Calculated properties

We ran HSE06 on an O vacancy with added H near the interface of amorphous SiO2 on β-Ga2O3(-201) (1.0 Å into the β-Ga2O3 from interface 1) (remark: one site in one model; shallow levels aren't counted; the passivant doesn't stay bonded at the defect; its depth differs with its charge) and found that its favored defect charge state with the Fermi level at E_V of β-Ga2O3 is 3 e and its lowest-formation-energy charge state, E_F at CBM of β-Ga2O3 is 1 e.